Computed values

GFN1-xTB (tight binding) predicts that As1 B2 P1 (Pmc21) has an alloy formation enthalpy from the P63mc parent compounds BP and BAs of 10.77 meV/atom.